Simulation summary

amorphous InGaZnO4 (cooled at 270 K/ps), O atom (bonded to 2 In and 1 Zn at 1.94 to 2.07 Å), defect-free, quenched sample 5 by r2SCAN with semicore states (remark: such values missed their lab check; a learned potential made the glass) -> ¹⁷O quadrupole coupling constant (C_Q) 3.74 MHz